With HSE06, we obtain for the complex formed by O-site C and Al-site Ge in sapphire (Al2O3) (charge 0, spin 1/2, about C1 symmetry, nucleus: O with 1 Ge at 1.89 Å and 3 Al at 1.89 to 1.97 Å, 2.92 Å from the atom with the most spin) a principal ¹⁷O hyperfine value (smallest in size) of -6.25 MHz, a principal ¹⁷O hyperfine value (middle in size) of -6.33 MHz, a principal ¹⁷O hyperfine value (largest in size) of -15.0 MHz and a core-polarization part of the isotropic ¹⁷O hyperfine coupling of 2.08 MHz.

Calculations on the complex formed by Zr-site Hf and O-site N in monoclinic ZrO2 (space group P21/c) (charge 0, spin 1/2, on the O site with 3 Zr at a mean 2.09 Å, about C1 symmetry, nucleus: O with 1 Hf at 2.04 Å and 2 Zr at 2.08 to 2.16 Å, 2.82 Å from the atom with the most spin) with HSE06 (remark: this charge is never the stable one) yield a principal ¹⁷O hyperfine value (smallest in size) of -3.52 MHz, a principal ¹⁷O hyperfine value (middle in size) of -3.78 MHz, a principal ¹⁷O hyperfine value (largest in size) of -18.6 MHz and a core-polarization part of the isotropic ¹⁷O hyperfine coupling of 4.00 MHz.

With HSE06, we obtain for O-site Se in baddeleyite-type HfO2 (charge +1, spin 1/2, on the O site with 3 Hf at a mean 2.08 Å, about C1 symmetry, nucleus: O with 4 Hf at 2.13 to 2.32 Å, 2.93 Å from the atom with the most spin) (remark: this charge is never the stable one) a principal ¹⁷O hyperfine value (smallest in size) of -6.63 MHz, a principal ¹⁷O hyperfine value (middle in size) of -6.78 MHz, a principal ¹⁷O hyperfine value (largest in size) of -15.4 MHz and a core-polarization part of the isotropic ¹⁷O hyperfine coupling of 2.20 MHz.

With HSE06, we obtain for the complex formed by Ge-site As and an O vacancy in argutite (GeO2) (charge 0, spin 1/2, about Cs symmetry, nucleus: O with 2 Ge at 1.82 to 1.86 Å and 1 As at 1.99 Å, 4.59 Å from the atom with the most spin) (remark: this charge is never the stable one) a principal ¹⁷O hyperfine value (smallest in size) of -29.8 MHz, a principal ¹⁷O hyperfine value (middle in size) of -30.0 MHz, a principal ¹⁷O hyperfine value (largest in size) of -50.1 MHz and a core-polarization part of the isotropic ¹⁷O hyperfine coupling of 5.07 MHz.

With HSE06, we obtain for the complex formed by Y-site Ca and Y-site Ge in cubic Y2O3 (charge +1, spin 1/2, on the Y site with 6 O at a mean 2.28 Å and the Y site with 6 O at a mean 2.28 Å, about C1 symmetry, nucleus: O with 2 Y at 2.23 to 2.29 Å and 1 Ca at 2.38 Å, with the most spin) a principal ¹⁷O hyperfine value (smallest in size) of 83.9 MHz, a principal ¹⁷O hyperfine value (middle in size) of 85.5 MHz, a principal ¹⁷O hyperfine value (largest in size) of -292 MHz and a core-polarization part of the isotropic ¹⁷O hyperfine coupling of 107 MHz.

With HSE06, we obtain for La-site Co in hexagonal La2O3 (charge -1, spin 3/2, about C3v symmetry, nucleus: O with 5 La at 2.41 to 2.82 Å, 3.55 Å from the atom with the most spin, mean of 3 alike) a principal ¹⁷O hyperfine value (smallest in size) of 0.08 MHz, a principal ¹⁷O hyperfine value (middle in size) of 0.10 MHz, a principal ¹⁷O hyperfine value (largest in size) of -0.92 MHz and a core-polarization part of the isotropic ¹⁷O hyperfine coupling of 0.11 MHz.

With HSE06, we obtain for the complex formed by Si-site As and Si-site Ga in α-quartz SiO2 (charge +1, spin 1/2, about C1 symmetry, nucleus: O with 1 Si at 1.60 Å and 1 Ga at 1.75 Å, 3.01 Å from the atom with the most spin) (remark: HSE06, which gave the structure, may spread the hole too far) a principal ¹⁷O hyperfine value (smallest in size) of 4.54 MHz, a principal ¹⁷O hyperfine value (middle in size) of 4.60 MHz, a principal ¹⁷O hyperfine value (largest in size) of -9.15 MHz and a core-polarization part of the isotropic ¹⁷O hyperfine coupling of 3.65 MHz.

With HSE06, we obtain for the complex formed by Hf-site Y and an interstitial H atom in zircon-type HfSiO4 (charge -1, spin 1/2, about C1 symmetry, nucleus: O with 1 Si at 1.64 Å and 2 Hf at 2.12 to 2.28 Å, 2.02 Å from the atom with the most spin) (remark: this charge is never the stable one) a principal ¹⁷O hyperfine value (smallest in size) of -23.6 MHz, a principal ¹⁷O hyperfine value (middle in size) of -24.0 MHz, a principal ¹⁷O hyperfine value (largest in size) of -64.4 MHz and a core-polarization part of the isotropic ¹⁷O hyperfine coupling of 10.7 MHz.

Calculations on Ga-site Hg in β-Ga2O3 (space group C2/m) (charge 0, spin 1/2, on the Ga site with 6 O at a mean 2.00 Å, about C1 symmetry, nucleus: O with 3 Ga at 1.87 to 2.10 Å and 1 Hg at 2.23 Å, 2.23 Å from the atom with the most spin) with HSE06 yield a principal ¹⁷O hyperfine value (smallest in size) of -16.1 MHz, a principal ¹⁷O hyperfine value (middle in size) of -16.2 MHz, a principal ¹⁷O hyperfine value (largest in size) of -89.3 MHz and a core-polarization part of the isotropic ¹⁷O hyperfine coupling of 20.7 MHz.

Calculations on Ti-site Bi in anatase TiO2 (charge 0, spin 1/2, about D2d symmetry, nucleus: O with 3 Ti at 1.93 to 1.95 Å, 4.83 Å from the atom with the most spin, mean of 4 alike) with HSE06 (remark: this charge is never the stable one) yield a principal ¹⁷O hyperfine value (smallest in size) of -0.02 MHz, a principal ¹⁷O hyperfine value (middle in size) of 0.03 MHz, a principal ¹⁷O hyperfine value (largest in size) of -3.43 MHz and a core-polarization part of the isotropic ¹⁷O hyperfine coupling of 0.86 MHz.

Calculations on the complex formed by Hf-site Al and Zr-site La in ordered Hf0.5Zr0.5O2 (space group Pc) (polar orthorhombic phase, Hf and Zr in alternate (001) planes, charge -1, spin 1/2, about C1 symmetry, nucleus: O with 1 Hf at 2.11 Å, 1 O at 2.11 Å and 2 Zr at 2.14 to 2.18 Å, 2.11 Å from the atom with the most spin) with HSE06 (remark: this charge is never the stable one) yield a principal ¹⁷O hyperfine value (smallest in size) of 1.77 MHz, a principal ¹⁷O hyperfine value (middle in size) of 2.84 MHz, a principal ¹⁷O hyperfine value (largest in size) of -228 MHz and a core-polarization part of the isotropic ¹⁷O hyperfine coupling of 65.8 MHz.

With HSE06, we obtain for Ta on Sn's site next to a vacancy of Sn in rutile SnO2 (space group P42/mnm) (charge -2, spin 1/2, about C1 symmetry, nucleus: O with 3 Sn at 2.07 to 2.08 Å, 2.63 Å from the atom with the most spin) a principal ¹⁷O hyperfine value (smallest in size) of -1.05 MHz, a principal ¹⁷O hyperfine value (middle in size) of -1.75 MHz, a principal ¹⁷O hyperfine value (largest in size) of -35.0 MHz and a core-polarization part of the isotropic ¹⁷O hyperfine coupling of 9.11 MHz.